Simulation summary

crystal & space group & system & theory & remark & work-function shift Δφ with respect to the clean surface [eV] \\
\hline
cubic Cu & Fm-3m, No. 225 & Ga impurity on the (111) surface, Ga adatom at an hcp hollow site on the terrace, unreconstructed vicinal (557) surface, A-type steps, terrace width 12.4 Å, one Ga per 7.6 Å of step length & GGA-PBEsol & converged only to about 0.04 eV & -0.23 \\
Co & Fm-3m & solute Si on the (111) surface, unreconstructed, with the B step (close-packed, with a triangular microfacet), on the vicinal (332) surface with terraces 11.3 Å wide, one Si per 7.3 Å of step, with Si in place of a top-layer Co atom at the step's foot & GGA-PBEsol & converged only to about 0.04 eV & 0.03 \\
cubic Mo & Im-3m, No. 229 & atomic boron adsorbed on the (110) surface, B adsorbed in the middle of the terrace on unreconstructed vicinal (5 4 -1), binding to 4 terrace Mo, 11.5 Å wide terraces, one B every 8.1 Å along the [1-11] step direction & GGA-PBEsol & converged only to about 0.04 eV & 0.16 \\